DFT results

- Sb2Te (0001) [P-3m1] contact to MnSe (100) [Fm-3m]: r2SCAN+rVV10 with HSE06 band edges (remark: this method failed a lab check: a barrier's change between two metals on one substrate) Ec − EF at the interface 1.78 eV, EF − Ev at the interface 0.42 eV
- AgMg (110)–Pt2Si (112) interface: r2SCAN+rVV10 metal–substrate distance 2.09 Å
- ZnO (0001)A [P63mc] covered by CdCl2 (0001) [R-3m]: r2SCAN+rVV10 with HSE06 band edges valence band offset ΔEv (positive if lower in ZnO) -1.80 eV, conduction band offset ΔEc (positive if lower in ZnO) 0.54 eV
- Si with an amorphous Zr0.8Ta0.2O2.1 overlayer: DFT-r2SCAN (remark: a learned potential made the glass; this method failed its lab check) density of the dielectric 5.717 g/cc, optical dielectric constant of the insulator 4.377
- crystalline Zr on amorphous ZrO2 with 4.5 O/nm² between them: DFT-r2SCAN (remark: a learned potential made the glass; this method failed its lab check) eWF 3.500 eV
- F-43m ZnS(110) on Pnma YF3(010): r2SCAN+rVV10 with HSE06 band edges valence band offset ΔEv (positive if lower in YF3) 4.06 eV, conduction band offset ΔEc (positive if lower in YF3) -2.85 eV
- PdSn3 on β-Ga2O3(100): DFT-r2SCAN interfacial energy per unit area (γ_int) 1.20 J/m^2
- Zr2Cu contact to ZnO (0001): r2SCAN with HSE06 band edges (remark: this method failed its lab check) Ec − EF at the interface -0.82 eV, EF − Ev at the interface 3.32 eV
- IrF3 (01-12) [R-3c] covered by TaON (100) [P21/c]: r2SCAN+rVV10 work per unit area to separate the interface into two free surfaces 1.96 J/m^2, shortest interfacial contact distance 2.01 Å, interface dipole Δ -1.37 eV
- Nb2Se9 (001) [P-1] covered by ZnGa2O4 (100) [Fd-3m]: r2SCAN+rVV10 work per unit area to separate the interface into two free surfaces 0.74 J/m^2, shortest interfacial contact distance 2.06 Å, interface dipole Δ 0.22 eV
- crystalline RuTc/amorphous ZrO2 stack, with 2 interfacial O atoms per nm²: r2SCAN with HSE06 band edges (remark: a learned potential made the glass; doubtful) EF − Ev at the interface 3.566 eV
- Sr3P2O8 (0001) [R-3m] covered by SrAl4O7 (100) [C2/c]: r2SCAN+rVV10 work per unit area to separate the interface into two free surfaces 1.10 J/m^2, shortest interfacial contact distance 2.37 Å, interface dipole Δ 1.02 eV